First-principles data

1. Ca6YSe8 in Fm-3m, neutral H interstitial, 30-atom cell, from the pure elements: rev-vdW-DF2 (remark: doubtful: it includes the strain energy of another functional's geometry) formation energy -0.22 eV
2. calcium indium bromide CaInBr3, (010) thin film, ~14 Å thick: r2SCAN electron affinity 2.85 eV
3. lithium yttrium sulfide LiYS2 in I41/amd, (101) surface plane, t_film = 9.7 Å: HSE06 computed smallest direct gap 3.520 eV
4. Cd3SeTe2 in P2, neutral Te vacancy (site 3 of 3), 24-atom cell, from the pure elements: r2SCAN formation energy 2.70 eV
5. Rh3In4 in R-3m, (0001) surface, 21.7 Å film: HSE06 (remark: doubtful: it includes the strain energy of another functional's geometry) surface energy 1.07 J/m2
6. In3Al5N6P2 in P3m1, point defect Zn_Al (site 2 of 5), 1 in every 15 substituted: AM05 density of states within about 0.4 eV of the Fermi level 0.075 states/eV per atom
7. Li-Sr-Bi compound LiSrBi in Pnma, (100) surface plane, t_film = 4.0 Å: WC (remark: doubtful: it includes the strain energy of another functional's geometry) surface energy 0.60 J/m2
8. W-Mo-Al-Ga compound W2Mo4AlGa in Pmmm: HSE06 formation energy -0.14 eV/atom
9. LaRhGa3 in I4mm, (100) surface, 8.6 Å film: HSE06 computed band gap 0.00 eV
10. Pd-Ni-Zn compound Pd3NiZn2 in Cmmm, (010) surface plane, t_film = 12.7 Å: PBEsol net magnetic moment 0.07 μB/atom
11. Sr3AlO4F in I4/mcm, La substituting for Sr (10-fold site), 1 in 12: WC (remark: doubtful: the moment doesn't fit the electron count, so bands are partly filled on this k-mesh) net spin moment of the cell 0.887 μB, largest spin moment on one atom 0.258 μB
12. Ru-Co compound Ru5Co in R32, neutral point defect v_Ru (next to 2 Co and 10 Ru), 24-atom supercell: PBEsol mean outward shift of the defect site's first shell of neighbours -0.024 Å, largest shift of a host atom 0.058 Å
13. Au-Ag-Cu compound AuAgCu2 in Pmmm: r²SCAN+SOC density of states within about 0.4 eV of the Fermi level 0.266 states/eV per atom
14. KSbP2O8 in R-3, point defect As_O (4-fold site), 1 in every 32 substituted: PBEsol substitution energy 5.88 eV
15. Ta-Mo compound Ta4Mo, (100) thin film, t_film ≈ 11 Å, surface ∥ parent {210}_cubic, outermost Ta → Zr: HISS computed band gap 0.00 eV
16. zirconium bismuth antimonide Zr6BiSb in Pm-3, point defect Cd_Bi, 1 in every 4 substituted: PBEsol density of states within about 0.4 eV of the Fermi level 1.290 states/eV per atom